Simulation summary

GGA-PBEsol run on orthorhombic SnWO5 in Amm2, +2% biaxial strain in the (010) plane, other dimensions held (remark: doubtful) finished: shortest O–neighbor distance in the first coordination shell = 1.780 Å, distance from oxygen to the furthest atom in its first coordination sphere = 2.099 Å
GGA-PBE run on Ba3Ti3O8 in C2/m finished: shortest O–neighbor distance in the first coordination shell = 1.895 Å, distance from oxygen to the furthest atom in its first coordination sphere = 2.053 Å
GGA-PBE run on thortveitite-type Mg2As2O7 in C2/m finished: shortest O–neighbor distance in the first coordination shell = 1.693 Å, distance from oxygen to the furthest atom in its first coordination sphere = 1.735 Å
r²SCAN run on monoclinic YScTaNbO8 in P2 finished: shortest O–neighbor distance in the first coordination shell = 1.870 Å, distance from oxygen to the furthest atom in its first coordination sphere = 2.478 Å